Formula, Space group, Method, Calculated band gap [eV]
BeCd3Te4, Amm2, vdW-DF2, 0.4
CsRbSn2O3, C2, r2SCANh, 2.3